Simulation summary

1. orthorhombic Zn2CuYb (Cmcm, No. 63): r2SCAN formation energy -0.3 eV/atom
2. CoNi3Be4 (Im-3m): r2SCAN+rVV10 bulk elastic modulus 208 GPa
3. orthorhombic Bi5Y6Te7 (C222, No. 21), compare: mixture: PBEsol volume V from the PBE functional revised for solids (PBEsol) 28.64 Å³ per atom, E_f (PBEsol) -1.100 eV/atom
4. orthorhombic SnPt2Zn2O8 (Pnnm, No. 58), temperature: 300: PBEsol c-axis lattice thermal conductivity at 300 K (BTE, PBEsol) 26.29 W/m·K